{"compound": "HfVO4", "system": "(010) surface slab, about 13 Å thick ({110} on the underlying tetragonal axes)", "method": "r2SCAN", "computed VBM–CBM gap [eV]": 0.00}
{"compound": "GaP (gallium phosphide)", "lab value": "band gap = 2.26 eV (cubic, 300 K)", "method": "PBE0", "computed VBM–CBM gap [eV]": 2.89}
{"compound": "InGa3P2Sb2", "space_group": "Cm, monoclinic", "method": "LAK", "computed VBM–CBM gap [eV]": 0.00}
{"compound": "As4S3Se3", "space_group": "Cm, monoclinic", "system": "nanosheet, 2 layers", "lab value": "bulk As4S3Se3 (amorphous): optical gap = 2.0 eV", "method": "HSE06@PBE", "computed VBM–CBM gap [eV]": 1.39}